Calculated properties

formula; observed; functional; remark; result
P6/mmm LaGa2(0001)/P4_32_12 SiO2(100) contact; -; r2SCAN+rVV10 with HSE06 band edges; this method failed a lab check: a barrier's change between two metals on one substrate; "Schottky barrier height for electrons 2.36 eV; Schottky barrier height for holes 5.23 eV"
P42/mnm RuO2(110) on Pm-3m Ca3SnO(110); -; r2SCAN+rVV10 with HSE06 band edges; this method failed a lab check: a barrier's change between two metals on one substrate; "Schottky barrier height for electrons 0.611 eV; Schottky barrier height for holes -0.371 eV"
Ti(0001)/HfS2 monolayer junction; -; r2SCAN+rVV10 with HSE06 band edges; "the sheet didn't stay whole; this method failed a lab check: a barrier's change between two contacts, against spectra"; "Schottky barrier height for electrons 0.604 eV; Schottky barrier height for holes 1.45 eV"
Im-3m Nb(110) on R-3m KLaO2(10-14), fit 3; -; r2SCAN+rVV10 with HSE06 band edges; this method failed a lab check: a barrier's change between two metals on one substrate; "Schottky barrier height for electrons 0.843 eV; Schottky barrier height for holes 4.29 eV"
Im-3m W(110)/P2/c GdTaO4(010) contact; -; r2SCAN+rVV10 with HSE06 band edges; "this method failed a lab check: a barrier's change between two metals on one substrate; 4f levels left out"; "Schottky barrier height for electrons 0.935 eV; Schottky barrier height for holes 4.67 eV"
Im-3m Fe(110)/R-3c Al2O3(0001) contact, coincidence cell 2; -; r2SCAN+rVV10 with HSE06 band edges; this method failed a lab check: a barrier's change between two metals on one substrate; "Schottky barrier height for electrons 4.41 eV; Schottky barrier height for holes 3.78 eV"
Fm-3m Pd(111)/P4_2/mnm SnO2(101) contact, coincidence cell 2; -; r2SCAN+rVV10 with HSE06 band edges; this method failed a lab check: a barrier's change between two metals on one substrate; "Schottky barrier height for electrons 0.438 eV; Schottky barrier height for holes 2.41 eV"
fluorite-type ThO2(110)–Rh(111) interface; -; r2SCAN+rVV10 with HSE06 band edges; -; Schottky barrier height for electrons 3.57 eV
P6_3/mmc Zn(0001)/P-3m1 BaMg2Sb2(0001) contact; -; r2SCAN+rVV10 with HSE06 band edges; this method failed a lab check: a barrier's change between two metals on one substrate; "Schottky barrier height for electrons 0.756 eV; Schottky barrier height for holes 0.410 eV"
Pm-3m CuAu3(110)/Fd-3m ZnGa2O4(110) contact, coincidence cell 2; -; r2SCAN+rVV10 with HSE06 band edges; this method failed a lab check: a barrier's change between two metals on one substrate; "Schottky barrier height for electrons 1.13 eV; Schottky barrier height for holes 3.29 eV"
Pm-3m Sc3InN(110) on I-42d ZnGeAs2(110); -; r2SCAN+rVV10 with HSE06 band edges; this method failed a lab check: a barrier's change between two metals on one substrate; "Schottky barrier height for electrons 0.597 eV; Schottky barrier height for holes 0.424 eV"
Fm-3m TiN(100)/I4_122 CdAs2(110) contact; -; r2SCAN+rVV10 with HSE06 band edges; this method failed a lab check: a barrier's change between two metals on one substrate; "Schottky barrier height for electrons 0.115 eV; Schottky barrier height for holes 0.795 eV"
monolayer PdSe2 on Ti3C2Cl2; -; r2SCAN+rVV10 with HSE06 band edges; this method failed a lab check: a barrier's change between two contacts, against spectra; "Schottky barrier height for electrons 0.909 eV; Schottky barrier height for holes 1.34 eV"
Mo on BeTe(001); -; r2SCAN with HSE06 band edges; "this method failed a lab check: a barrier's change between two contacts on one III–V crystal; this method failed a lab check: a barrier's change between two nitrides or other such compounds on Si or Ge"; "Schottky barrier height for electrons 2.38 eV; Schottky barrier height for holes 0.0259 eV"
P6_3/mmc Mg(0001)/P6_3/mmc LiO(0001) contact; -; r2SCAN+rVV10 with HSE06 band edges; this method failed a lab check: a barrier's change between two metals on one substrate; "Schottky barrier height for electrons 2.55 eV; Schottky barrier height for holes 1.82 eV"
Au on BeTe(110); -; r2SCAN with HSE06 band edges; "this method failed a lab check: a barrier's change between two contacts on one III–V crystal; this method failed a lab check: a barrier's change between two nitrides or other such compounds on Si or Ge"; "Schottky barrier height for electrons 1.67 eV; Schottky barrier height for holes 0.743 eV"
Lu3Si5/InAlAs2(110) interface; -; r2SCAN with HSE06 band edges; "this method failed a lab check: a barrier's change between two contacts on one III–V crystal; this method failed a lab check: a barrier's change between two nitrides or other such compounds on Si or Ge"; "Schottky barrier height for electrons 0.403 eV; Schottky barrier height for holes 0.958 eV"
Zr-terminated orthorhombic perovskite-type CaZrO3(010)–Pt(111) interface; -; r2SCAN+rVV10 with HSE06 band edges; -; Schottky barrier height for electrons 3.04 eV
Fm-3m Pt(111)/Pnma SrZnO2(001) contact; -; r2SCAN+rVV10 with HSE06 band edges; this method failed a lab check: a barrier's change between two metals on one substrate; "Schottky barrier height for electrons 1.30 eV; Schottky barrier height for holes 2.55 eV"
Cr(110) on AlF3(01−12) (rhombohedral trifluoride structure); -; r2SCAN+rVV10 with HSE06 band edges; -; Schottky barrier height for electrons 2.97 eV
bismite-type Bi2O3(010)–Ir(111) interface; -; r2SCAN+rVV10 with HSE06 band edges; -; Schottky barrier height for electrons 1.56 eV
Fm-3m Al(111)/Fm-3m K2SiF6(111) contact; -; r2SCAN+rVV10 with HSE06 band edges; this method failed a lab check: a barrier's change between two metals on one substrate; "Schottky barrier height for electrons 4.15 eV; Schottky barrier height for holes 6.05 eV"
P6_3/mcm Sc5Si3(10-10)/Pnma GdScO3(001) contact; -; r2SCAN+rVV10 with HSE06 band edges; "this method failed a lab check: a barrier's change between two metals on one substrate; 4f levels left out"; "Schottky barrier height for electrons 2.27 eV; Schottky barrier height for holes 4.01 eV"
B-type pentoxide-type Nb2O5(100)–Ag(001) interface; -; r2SCAN+rVV10 with HSE06 band edges; -; Schottky barrier height for electrons 0.327 eV
Fm-3m Au(111)/I4_1/amd ThSiO4(110) contact; -; r2SCAN+rVV10 with HSE06 band edges; this method failed a lab check: a barrier's change between two metals on one substrate; "Schottky barrier height for electrons 3.12 eV; Schottky barrier height for holes 3.68 eV"
P6_3/mmc NbSe2(0001)/P-3c1 Mg4Nb2O9(0001) contact; -; r2SCAN+rVV10 with HSE06 band edges; this method failed a lab check: a barrier's change between two metals on one substrate; "Schottky barrier height for electrons 4.35 eV; Schottky barrier height for holes 0.893 eV"
Cu(110)/GaSe monolayer junction; -; r2SCAN+rVV10 with HSE06 band edges; this method failed a lab check: a barrier's change between two contacts, against spectra; "Schottky barrier height for electrons 0.663 eV; Schottky barrier height for holes 2.32 eV"
Cu/Ge(100) interface; Cu on Ge: Schottky barrier for electrons = 0.48 eV (300 K); r2SCAN with HSE06 band edges; "this method failed a lab check: a barrier's change between two contacts on one III–V crystal; this method failed a lab check: a barrier's change between two nitrides or other such compounds on Si or Ge"; "Schottky barrier height for electrons 0.563 eV; Schottky barrier height for holes 0.0892 eV"
Fm-3m Cu(110) on Pm-3m RbCaF3(110); -; r2SCAN+rVV10 with HSE06 band edges; this method failed a lab check: a barrier's change between two metals on one substrate; "Schottky barrier height for electrons 2.92 eV; Schottky barrier height for holes 5.80 eV"
Pd(001) on CaSnO3(001) (orthorhombic perovskite structure); -; r2SCAN+rVV10 with HSE06 band edges; -; Schottky barrier height for electrons 1.18 eV
Ni(111)/PtTe2 monolayer junction; -; r2SCAN+rVV10 with HSE06 band edges; this method failed a lab check: a barrier's change between two contacts, against spectra; "Schottky barrier height for electrons 0.977 eV; Schottky barrier height for holes -0.326 eV"
K/BeTe(001) interface; -; r2SCAN with HSE06 band edges; "this method failed a lab check: a barrier's change between two contacts on one III–V crystal; this method failed a lab check: a barrier's change between two nitrides or other such compounds on Si or Ge"; "Schottky barrier height for electrons 2.15 eV; Schottky barrier height for holes 0.255 eV"